First-principles data

Q: What does r²SCAN with spin–orbit coupling give for the bismuth indium tungsten oxide BiInWO$_{6}$ (P$\bar{3}$1c)?
A: The hole-band spin splitting is 0.00 meV, the valence-band linear Rashba/Dresselhaus spin-splitting coefficient is 0.00 eV Å, the magnitude of the conduction-band spin splitting is 0.00 meV and the conduction-band spin-splitting coefficient α is 0.00 eV Å.

Task: estimate the r²SCAN with spin–orbit coupling result for Ag2 S2 Se2 Si1 Sr1 (C2).
Answer: hole-band spin splitting 0.00 meV, magnitude of the conduction-band spin splitting 0.00 meV and conduction-band spin-splitting coefficient α 0.09 eV Å